AuY2Mg (110) surface [P4/mmm], t_film = 12.9 Å by AM05 -> density of electronic states g(E) within roughly 0.2 eV on either side of the Fermi level 1.015 states/eV per atom
ZrRhGe [Pnma], (010) surface, 4.0 Å film by LDA (remark: doubtful: the average over energy may be far from the value at the Fermi level itself, and can even change the other way) -> density of electronic states g(E) within roughly 0.2 eV on either side of the Fermi level 0.834 states/eV per atom
Ti2Ni3Cu [P-3m1], (11-20) surface, 8.3 Å film by LDA -> density of electronic states g(E) within roughly 0.2 eV on either side of the Fermi level 0.903 states/eV per atom
AlB2-type CrB2 [P6/mmm], (10-11) surface, 3.9 Å film by PBEsol -> density of electronic states g(E) within roughly 0.2 eV on either side of the Fermi level 0.487 states/eV per atom, spin polarization ratio near the Fermi energy 12.40 %, max. atomic spin moment ms 0.691 μ_B
CuFrAs (010) surface [C2/m], t_film = 8.3 Å by r2SCAN -> density of electronic states g(E) within roughly 0.2 eV on either side of the Fermi level 0.951 states/eV per atom
AlPdGd, film, in (10-10) orientation,, roughly 12 Å in thickness, outermost Gd sites occupied by Sc by PBEsol -> density of electronic states g(E) within roughly 0.2 eV on either side of the Fermi level 0.750 states/eV per atom, spin polarization ratio near the Fermi energy 3.50 %, max. atomic spin moment ms 6.996 μ_B
Cu3AsTe4 [Pmn21], (110) surface, 10.9 Å film by BEEF-vdW -> density of electronic states g(E) within roughly 0.2 eV on either side of the Fermi level 0.604 states/eV per atom
In4Ir5Fe [P4/mmm] by r2SCAN -> density of electronic states g(E) within roughly 0.2 eV on either side of the Fermi level 0.365 states/eV per atom, spin polarization ratio near the Fermi energy -23.41 %, shear modulus (VRH average) 68.81 GPa, Young's modulus (Voigt–Reuss–Hill average) 185.7 GPa, elastic tensor component C11 306.4 GPa, elastic tensor component C12 119.1 GPa
LaPtAuSi2, (100) film, about 11 Å thick (on the ordered crystal's own axes), with Pd for the outermost Au by HSE06 -> density of electronic states g(E) within roughly 0.2 eV on either side of the Fermi level 0.341 states/eV per atom
AgCaSr [C2/m] by r2SCAN+SOC -> density of electronic states g(E) within roughly 0.2 eV on either side of the Fermi level 0.719 states/eV per atom
Pd2Te3 [P-3m1] by HSE06 -> density of electronic states g(E) within roughly 0.2 eV on either side of the Fermi level 0.469 states/eV per atom
AuTa4SiC2 (11-20) surface [P-6m2], t_film = 4.8 Å by HSE06 -> density of electronic states g(E) within roughly 0.2 eV on either side of the Fermi level 0.282 states/eV per atom